When FeCo3Pd in P21/m is calculated with r²SCAN, the cell volume per atom is 12.0 Å³/atom.
We ran GGA-PBEsol on NaO₂Br in C2/c, no. 15 (cell parameters taken from NaO₂Cl) and found that its speed of sound (shear waves, polycrystal) is 1.979 km/s and its Debye characteristic temperature from elastic data is 267.4 K.
We ran HSE on Cu₂SiSe₃ in Cc, no. 9 (+2.25% (010) biaxial strain, out-of-plane dimension fixed) and found that its calculated min. direct gap is 1.247 eV.
We ran SevenNet-0 (machine-learned potential) on Mo2WCo5Ni4 in Pmm2 (at 6 GPa) and found that its cell volume per atom is 11.5 Å³/atom.
We ran r²SCAN on HfMn₃Li₈ in P3m1, no. 156 (remark: not the ground state) and found that its ΔHf is 0.27 eV/atom.
When Nb₂TiMo in P4/mmm, no. 123 is calculated with TASK, the N(E) within ~0.2 eV of EF is 1.169 states/eV per atom and the ⟨vF⟩ is 4.249 10⁵ m/s.
We ran GGA-PBEsol on Co₂Pt₂Ni₃ in Cm, no. 8 and found that its net magnetization is 0.90 μB/atom.
When Ga₂Al₅As₄Bi₃ in R3m, no. 160 is calculated with GGA-PBEsol (remark: without LO-TO splitting), the ω_max(Γ) is 352 cm^-1.
When LaLiCdAs₂ in P3m1, no. 156 is calculated with rSCAN, the calculated bandgap energy is 1.14 eV.
When CuGePSe in R3m, no. 160 ((101̄0) in-plane biaxial strain of -0.75%) is calculated with GGA-PBEsol, the cell volume per atom is 20.1 Å³/atom.
We ran MS0 on Mg₅Ag₆Pb in Immm, no. 71 (remark: doubtful: it includes the strain energy of another functional's geometry) and found that its ΔHf is -0.25 eV/atom.
We ran r²SCAN on FeCo₂Rh in I4̄m2, no. 119 and found that its net magnetization is 1.91 μB/atom.